trigonal Fe2HfBa3O9 (space group P-3m1) by PBEsol+DMFT → largest lasting moment of a d shell in the paramagnet 3.881 μB, largest instantaneous moment of a d shell 4.028 μB
L10 PtNi (space group P4/mmm), Co_Ni center, site fraction 1/16 by PBEsol+DMFT → largest lasting moment of a d shell in the paramagnet 1.295 μB, largest instantaneous moment of a d shell 1.800 μB
VO2(R) by PBEsol+DMFT → largest lasting moment of a d shell in the paramagnet 0.607 μB, largest instantaneous moment of a d shell 1.571 μB
SrNiAs2 (space group Cmcm) by PBEsol+DMFT → largest lasting moment of a d shell in the paramagnet 0.061 μB, largest instantaneous moment of a d shell 0.981 μB, mass enhancement of the quasiparticles 1.167
tetragonal Ru2Ca2O7 (space group I4_1/amd), Se_Ru center, site fraction 1/8 by PBEsol+DMFT → largest lasting moment of a d shell in the paramagnet 1.219 μB, largest instantaneous moment of a d shell 2.029 μB
MnYGe, (001) film, ca. 14 Å thick, in the ordered crystal's own setting by PBEsol+DMFT → largest lasting moment of a d shell in the paramagnet 2.455 μB, largest instantaneous moment of a d shell 2.930 μB
triclinic Ta2CoMnCa4O12 (space group P-1) by PBEsol+DMFT → largest lasting moment of a d shell in the paramagnet 2.980 μB, largest instantaneous moment of a d shell 3.149 μB
(11-20) rhombohedral HgMnRb2Cl6 surface (space group R-3), 10.9 Å thick film by PBEsol+DMFT (remark: not the ground state) → largest lasting moment of a d shell in the paramagnet 4.864 μB, largest instantaneous moment of a d shell 4.878 μB
thortveitite-type Sc2Ge2O7 (space group C2/m), Cu_Ge center, site fraction 1/8 by PBEsol+DMFT → largest lasting moment of a d shell in the paramagnet 0.079 μB, largest instantaneous moment of a d shell 0.842 μB
Fe3CoPdNi3 (space group Pmm2) by PBEsol+DMFT → largest lasting moment of a d shell in the paramagnet 2.586 μB, largest instantaneous moment of a d shell 2.782 μB
orthorhombic CuV12Ge3 (space group Pmmm) by PBEsol+DMFT → largest lasting moment of a d shell in the paramagnet 0.507 μB, largest instantaneous moment of a d shell 1.940 μB
rhombohedral V2Ti2C3N (space group R-3m) by PBEsol+DMFT → largest lasting moment of a d shell in the paramagnet 0.165 μB, largest instantaneous moment of a d shell 1.735 μB, mass enhancement of the quasiparticles 1.190
orthorhombic Cu2SiGeO6 (space group Pmm2) by PBEsol+DMFT → largest lasting moment of a d shell in the paramagnet 0.856 μB, largest instantaneous moment of a d shell 0.938 μB
cubic perovskite MnCsCl3, Cl_Mn⁰ center, 30-site supercell by PBEsol+DMFT → largest lasting moment of a d shell in the paramagnet 4.840 μB, largest instantaneous moment of a d shell 4.856 μB
orthorhombic W3TiN4 (space group Imm2), N_i⁰ center, 32-site supercell by PBEsol+DMFT → largest lasting moment of a d shell in the paramagnet 0.059 μB, largest instantaneous moment of a d shell 1.452 μB
tetragonal MnScGe (space group P4/nmm), Fe_Mn center, site fraction 1/8 by PBEsol+DMFT → largest lasting moment of a d shell in the paramagnet 2.360 μB, largest instantaneous moment of a d shell 2.863 μB